First-principles data

Crystal, Symmetry, Method, Result
Hf6Co16Ge7, Fm-3m, DFT (r2SCAN), largest sphere-integrated spin magnetisation 1.26 Bohr magnetons; relative energy of the lowest-lying non-altermagnetic spin structure (lowest altermagnet taken as zero) -74 meV per magnetic atom
ordered Cs0.5Rb0.5BBr4, P-3, hybrid DFT (HSE06), theoretical minimum direct energy gap 6.01 eV; theoretical Eg (with SOC) 5.85 eV; theoretical smallest same-k valence-to-conduction gap with SOC 5.87 eV
scandium(III) selenide, R-3, DFT (r2SCAN), band-gap shift per unit pressure -38.7 meV/GPa; theoretical band gap volume deformation potential 2.10 eV; theoretical volume deformation potential of the minimum direct band gap 2.24 eV; bulk modulus 54.2 GPa
NiRu3As6P2, P2/m, DFT (r2SCAN), maximum ρλ over the transport axes 51.4 ×10⁻¹⁶ Ω m²